DFT results

With harmonic transition-state theory on optB88-vdW//rev-vdW-DF2, we obtain for the reaction CH2CHCH* + O* → CH2CHC* + OH* on Ru(0001) (remark: the same calculation in rev-vdW-DF2 missed its lab check on barriers) a log10(kf/s⁻¹) at 200 °C, per site at unit coverages of -1.2, a log10(kf/s⁻¹) at 300 °C, per site at unit coverages of 1.4, a log10(kf/s⁻¹) at 400 °C, per site at unit coverages of 3.2 and a 300 °C reverse rate constant per site at unit coverages, log10(k/s⁻¹) of 4.3.